Simulation summary

Crystal; Symmetry; Method; Result
Zr2Pd2AlSb; I-42d; DFT-HSE06; calculated energy band gap 0.81 eV
Ce1 Cs1 Li1 Se3; P21/m; DFT-HSE06; "calculated minimum vertical gap between the valence and conduction bands 1.96 eV; calculated band gap including spin-orbit coupling 1.71 eV; calculated minimum direct band gap with spin-orbit coupling 1.79 eV"